First-principles data

compound	system	theory	result
second intermediate in the aqueous cleavage of the B-N bond of B(OH)2-NHSiH3 (a cluster model of SiBN) by water	3 further explicit waters, in pure water, associative path; at this point: adduct	B3LYP-D4/C-PCM	B-N distance (bond to the leaving group) 1.646 Å
second intermediate in the aqueous cleavage of the B-N bond of B(OH)2-NHB(NH2)2 (a cluster model of boron nitride) by HF2⁻	3 further explicit waters, etchant at 1 mol/L, associative path; at this point: adduct	B3LYP-D4/C-PCM	B-N distance (bond to the leaving group) 1.614 Å; B-F distance (new bond) 1.480 Å; angle between the new bond and the bond to the leaving group 103 degrees
first transition state in the aqueous cleavage of the B-N bond of B(OH)2-NHB(NH2)2 (a cluster model of boron nitride) by water (helped by H3PO4)	3 further explicit waters, etchant at 1 mol/L, associative path; at this point: B-O forms	B3LYP-D4/C-PCM	B-N distance (bond to the leaving group) 1.556 Å; magnitude of the imaginary frequency 174 cm-1; B-O distance (forming bond) 2.095 Å; angle between the forming bond and the bond to the leaving group 91 degrees
fourth transition state in the aqueous cleavage of the B-N bond of B(NH2)(OH)-NHB(NH2)2 (a cluster model of boron nitride) by acid hydrolysis with H3O⁺	3 further explicit waters, etchant at 1 mol/L, associative path; at this point: B-N breaks	B3LYP-D4/C-PCM	B-N distance (bond to the leaving group) 2.312 Å; magnitude of the imaginary frequency 163 cm-1